Computed values

Compound & System & Method & Remark & Ferroelectric switching barrier [meV per formula unit] \\
\hline
polar orthorhombic (Pca21) ZrO2 with Sr on 3.12% of the cation sites and compensating vacancies on 1.56% of the O sites & (111) film at -2% biaxial strain, one quasi-random Zr31SrO63 cell, lowest unconstrained path found for polarization reversal in 32 formula units & DFT (PBEsol) & not checked against measurements & 23.8 \\